monoclinic MgHgSe2 [No. 8]
functional: N12
volume: 27.5 A^3/atom

orthorhombic La3Ir4P4 [No. 71], Pt incorporated on the Ir sublattice (PtIr) (4-fold site), site fraction 1/12
functional: HSE06
mean density of states in a window of roughly ±0.4 eV centred on EF: 0.246 states/eV per atom

tetragonal MoGeSi [No. 123], (110) face, film 6.9 angstroms in thickness
functional: r2SCAN
average nearest-neighbor distance: 2.563 Å
film thickness measured between the outermost atomic centers: 4.755 Å
minimum distance between any two atoms: 2.492 Å

CaMgNi2In4 [Amm2], (010) surface, 4.2 Å film
functional: PET-OMat-S (machine-learned potential)
surface energy σ: 0.77 J/m^2

FePd3Cu [Cmcm], (110) surface, 7.6 Å film
functional: vdW-DF-C09
remark: doubtful: it includes the strain energy of another functional's geometry
surface energy σ: 2.38 J/m^2

orthorhombic SnPbSb2O4Cl2 [No. 38]
functional: PBEsol
transverse wave speed cT in a polycrystalline solid: 2.047 km s⁻¹
ΘD (elastic): 259.6 K

monoclinic NaRuO3 [No. 12]
functional: vdW-DF2
remark: doubtful: it includes the strain energy of another functional's geometry
ΔHf: -1.44 eV/atom

CsKSiF2Br2Cl2 [F222]
functional: DD-RSH-CAM
theoretical energy gap: 7.43 eV

MgZnS2 [Pmc21], (010) surface, 13.5 Å film
functional: sX-LDA
theoretical smallest valence-to-conduction band gap at the same k-point: 3.396 eV

trigonal CoPd4Ni3 [No. 156], (11-20) face, film 6.6 angstroms in thickness
functional: HSE06
work function: 4.43 eV

triclinic In2SiS3 [No. 2]
functional: rVV10
a-axis lattice constant: 6.484 Å
unit-cell edge length b: 6.711 Å
c: 8.292 Å
volumetric mass density: 3.741 g/cm3
average nearest-neighbor distance: 2.400 Å
mean layer spacing: 5.845 Å

Ba4AgGe [C2/c], (001) surface, 6.2 Å film
functional: MGGAC
VBM depth below vacuum: 2.52 eV

trigonal TaMoS3Se [No. 156], neutral antisite Mo on the S sublattice (MoS) (site 3 of 6), cell size N_atoms = 36
functional: r2SCAN-L
mean density of states in a window of roughly ±0.4 eV centred on EF: 0.396 states/eV per atom

hexagonal TiZnGa [No. 187], (11-20) face, film 16.7 angstroms in thickness
functional: PBEsol
work function: 4.65 eV

tetragonal Zr2Co2Au [No. 127], (100) face, film 6.9 angstroms in thickness
functional: PBEsol
work function: 3.66 eV

H6Cu3NiO6Cl2 [R-3m], neutral O vacancy, 36-atom cell, from the pure elements
functional: PBEsol
remark: doubtful
E_form: 3.11 eV

orthorhombic Y2Cu2Ga [No. 65], (110) face, film 11.6 angstroms in thickness
functional: optPBE-vdW
mean density of states in a window of roughly ±0.2 eV centred on EF: 0.705 states/eV per atom

triclinic Co2NiPt7Cu6 [No. 1]
functional: PBEsol
mean density of states in a window of roughly ±0.4 eV centred on EF: 0.960 states/eV per atom
spin polarization P close to the Fermi level: -31.91 %
largest single-site spin moment (m_max): 1.777 μB
mixing enthalpy with respect to Cm CoNi4Cu3 and Cm CoPt4Cu3: -7.244 meV atom⁻¹

orthorhombic In2Ga3AsSb4 [No. 44]
functional: r2SCAN
a-axis lattice constant: 4.386 Å
unit-cell edge length b: 4.398 Å
c: 31.11 Å
volumetric mass density: 5.538 g/cm3
average nearest-neighbor distance: 2.654 Å
minimum distance between any two atoms: 2.554 Å

orthorhombic Ca3Cd4 [No. 71]
functional: PBEsol
mean density of states in a window of roughly ±0.4 eV centred on EF: 0.655 states/eV per atom
modulus of rigidity (Hill average): 16.66 GPa
E_Hill: 43.02 GPa
highest Γ-point phonon frequency of the simulation cell: 175.5 cm⁻¹
νH: 0.291
polycrystalline longitudinal elastic wave velocity vl: 3.353 km s⁻¹

tetragonal Au5Ag4Zn [No. 123], (101) face, film 11.4 angstroms in thickness
functional: vdW-DF3-opt1
remark: doubtful: it includes the strain energy of another functional's geometry
surface energy σ: 1.29 J/m^2

tetragonal PtCd4 [No. 87]
functional: HSE06
ΔHf: -0.23 eV/atom

monoclinic WMo3C2 [No. 3]
functional: HSE12s
mean density of states in a window of roughly ±0.4 eV centred on EF: 0.446 states/eV per atom

tetragonal HfPd2Ag [No. 123], (110) face, film 12.0 angstroms in thickness
functional: HSE12s
work function: 4.36 eV